hybrid DFT (HSE06) gives Cl on Se's site beside a vacancy of Se in the same plane in free-standing monolayer 2H-WSe2 (remark: not checked against measurements) a formation energy for charge state q = 0, with μ_Se from solid Se and the other species referenced to Cl2 gas of 3.84 eV. r²SCAN+rVV10 gives complex of W_S and an adjacent in-plane V_S in a free-standing 2H-phase WS2 monolayer (remark: not checked against measurements) a formation energy of the neutral defect with respect to body-centered cubic tungsten and α-sulfur of 9.18 eV, a formation energy at q = 0 under tungsten-rich conditions of 6.63 eV and a formation energy at q = 0 under sulfur-rich conditions of 11.73 eV.